With RPBE-D3//r2SCAN+rVV10, we obtain for AlMe2(OiPr) adsorbed on α-cristobalite SiO2(101) with 2.4 OSiMe3 and 2.4 OH per nm² (coverage 0.61 × 10¹⁴ cm⁻², molecular state) (remark: not checked against measurements; distant slab atoms move, so it may depend on the cell's size; one of several forms of this termination; counts from the monomer, though the vapour can be largely dimers) an adsorption energy (negative if bound) of -0.75 eV.